Simulation summary

compound  symmetry  theory  remark  result
LiYSSe  R3m  SevenNet-0+D3(BJ) (machine-learned potential)  -  E<sub>form</sub> -1.88 eV per atom
Zr<sub>2</sub>Mg<sub>3</sub>Ge  Pmm2  MACE-MPA-0 (machine-learned potential)  without LO-TO splitting  top zone-centre optical mode 314 cm^-1